Simulation summary

crystal & symmetry & functional & isotropic aggregate VS [km s⁻¹] & Debye temperature derived from elastic moduli [K] \\
\hline
monoclinic BaSr4SnS6 & No. 12 & PET-MAD-S 1.6 (machine-learned potential) & 2.864 & 311.1 \\